When the gas-phase abstraction WO2Cl2 + CH3 → WO2Cl + CH3Cl is calculated with ωB97M-V//ωB97X-D3(BJ) (remark: this method missed its lab check on transition metals' reaction enthalpies; strong spin-orbit coupling is left out), the reaction enthalpy at 298 K is 82.1 kJ/mol, the Gibbs energy of reaction at 100 °C and 1 bar is 73.7 kJ/mol, the Gibbs energy of reaction at 200 °C and 1 bar is 72.1 kJ/mol, the Gibbs energy of reaction at 300 °C and 1 bar is 70.8 kJ/mol and the Gibbs energy of reaction at 400 °C and 1 bar is 69.7 kJ/mol.
We ran CCSD(T)//PBE0-D3(BJ) on the gas-phase reaction Si(NHEt)(OMe)3 → SiH(OMe)3 + HN=CHMe (remark: not checked against measurements) and found that its reaction enthalpy at 298 K is 161.0 kJ/mol.
We ran ωB97M-V//ωB97X-D3(BJ) on the vapor-phase reaction of Rh(acac)(CO) with CH3OH to form the oxidative-addition product RhH(CH3O)(acac)(CO) (acac: acetylacetonate) (remark: this method missed its lab check on transition metals' reaction enthalpies; a species has a lower, rearranged form) and found that its reaction enthalpy at 298 K is -27.9 kJ/mol, its Gibbs energy of reaction at 100 °C and 1 bar is 35.1 kJ/mol, its Gibbs energy of reaction at 200 °C and 1 bar is 52.3 kJ/mol, its Gibbs energy of reaction at 300 °C and 1 bar is 69.3 kJ/mol and its Gibbs energy of reaction at 400 °C and 1 bar is 86.2 kJ/mol.
When the gas-phase reaction TeH(NMe2) → Te + HNMe2 is calculated with r²SCAN-D4//PBE0-D3(BJ) (remark: not checked against measurements; spin-orbit coupling is treated only roughly), the reaction enthalpy at 298 K is 55.9 kJ/mol.
When the gas-phase reaction Zn(OEt)2 + H2S → Zn(OEt)(SH) + EtOH is calculated with ωB97M(2)//PBE0-D3(BJ) (remark: not checked against measurements), the reaction enthalpy at 298 K is -56.0 kJ/mol.
When the gas-phase reaction Zn(OiPr)2 + NH3 → Zn(NH2)(OiPr) + iPrOH is calculated with PBE0-D3(BJ) (remark: not checked against measurements), the reaction enthalpy at 298 K is 17.9 kJ/mol and the reaction entropy at 298 K and 1 bar is 36 J/(mol K).
We ran RPBE//PBE0-D3(BJ) on the gas-phase reaction Al(iPr-amd)I2 → Al(CH3CH(CH3)NC(CH3)NCHCH3)I2 + CH3 (iPr-amd: N,N'-diisopropylacetamidinate) (remark: not checked against measurements) and found that its reaction enthalpy at 298 K is 264.3 kJ/mol.
When the gas-phase reaction HCl + Si(NH2)(OSiH3)3 → NH3 + SiCl(OSiH3)3 (second reactant: a molecular model of an amino group on oxide; surface modeled: silicon oxynitride) is calculated with PW6B95-D3(BJ)//ωB97X-D3(BJ) (remark: not checked against measurements), the reaction enthalpy at 298 K is -31.2 kJ/mol.
When the gas-phase reaction cyclo[C(CH(CH3)2)CH2CH2C(CH3)CHCH] → cyclo[C(CH3)CH2CH2C(CHCH3)CHCH] + CH3 is calculated with r²SCAN-D4//PBE0-D3(BJ), the reaction enthalpy at 298 K is 236.1 kJ/mol.
We ran PBE0-D3(BJ)//ωB97X-D3(BJ) on the ligand-exchange pathway from TiF4 + BH3 to TiHF3 + BH2F in the gas phase (remark: not checked against measurements) and found that its reaction enthalpy at 298 K is 47.2 kJ/mol.
When the vapor-phase exchange reaction of MoOF4 with SiH3N(CH3)2 yielding MoO(N(CH3)2)F3 + SiH3F is calculated with r²SCAN-D4//ωB97X-D3(BJ) (remark: not checked against measurements), the reaction enthalpy at 298 K is -70.5 kJ/mol.
When the ligand-exchange pathway from NbF5 + BH3 to NbHF4 + BH2F in the gas phase is calculated with r²SCAN-D4//ωB97X-D3(BJ) (remark: not checked against measurements), the reaction enthalpy at 298 K is 21.8 kJ/mol.
We ran ωB97M-V//ωB97X-D3(BJ) on the ligand-exchange pathway from BBr3 + Zn(C2H5)2 to BBr2CH2CH3 + Zn(C2H5)Br in the gas phase (remark: not checked against measurements) and found that its reaction enthalpy at 298 K is -141.1 kJ/mol, its Gibbs energy of reaction at 100 °C and 1 bar is -142.3 kJ/mol, its Gibbs energy of reaction at 200 °C and 1 bar is -142.6 kJ/mol, its Gibbs energy of reaction at 300 °C and 1 bar is -142.9 kJ/mol and its Gibbs energy of reaction at 400 °C and 1 bar is -143.1 kJ/mol.
We ran ωB97M(2)//PBE0-D3(BJ) on the gas-phase reaction TiCp2Cl2 + H2O → TiCp2Cl(OH) + HCl (remark: not checked against measurements) and found that its reaction enthalpy at 298 K is 48.4 kJ/mol.
We ran r²SCAN-D4//PBE0-D3(BJ) on the gas-phase reaction Ir(C5Me5)(C2H4)2 + NH3 → Ir(NH2)(C2H4)2 + C5Me5H (remark: not checked against measurements) and found that its reaction enthalpy at 298 K is 216.9 kJ/mol.
When the gas-phase reaction AlH2(CH2CHCH2) → AlH2 + CH2CHCH2 is calculated with ωB97M-V//PBE0-D3(BJ) (remark: not checked against measurements), the reaction enthalpy at 298 K is 301.3 kJ/mol.